Within r²SCAN+rVV10 on r²SCAN geometries, decohesion at a (100) layer of titanium atoms substituting for molybdenum in Mo (Im-3m, cubic) (Ti areal density 2.52 nm⁻², i.e. 1 per 4 in-plane primitive cells, uncharged cell, interlayer spacing 1.58 Å at the cut) (remark: the same calculation in r2SCAN missed its lab check; r2SCAN probably overstates the clean faces' magnetism) is found to have a change in relaxed ideal work of fracture per Ti atom (energy at the new surface minus that in the bulk, negative if embrittling) of -0.10 eV and a relative change in relaxed work of separation with respect to the pure crystal of -0.6 %.